First-principles data

HCO(ads) on PF3-precovered Rh(111) with a PF3 areal density of 3.0 × 10^14 cm⁻² (in-plane cell area 1.01 nm²) was studied in optB88-vdW//rev-vdW-DF2 (remark: the same calculation in rev-vdW-DF2 missed its lab check on clean surfaces), where its formation energy (against CH4(g), H2O(g) and H2(g)) equals 1.14 eV. Within DFT (r2SCAN), interstitial H near the interface of SiO2 on the polar faces of 4H-SiC (model 3) (1.4 Å into the amorphous SiO2 from interface 1, the Si face, (0001), of 4H-SiC against SiO2, bonded to 1 C at charge +1, bonded to 1 C at charge -1, Fermi level at the VBM of 4H-SiC, against H2 molecules) (remark: one site in one model; not checked against measurements) is found to have a formation energy (charge -1) of 2.03 eV. HCO(ads) on CO-precovered Ir(211) with a CO areal density of 9.1 × 10^14 cm⁻² (in-plane cell area 1.09 nm²) was studied in r²SCAN+rVV10//rev-vdW-DF2 (remark: the same calculation in rev-vdW-DF2 missed its lab check on clean surfaces), where its formation energy (against CH4(g), H2O(g) and H2(g)) equals 1.58 eV and its change in adsorption energy from the clean surface (positive if weaker) equals 0.87 eV. RuCl2(CO)2 adsorbed on Al/Ru-terminated RuAl(110) was studied in rev-vdW-DF2 (remark: this method missed its lab check), where its formation energy (against Ru(s), CH4(g), H2O(g), HCl(g) and H2(g)) equals -0.14 eV.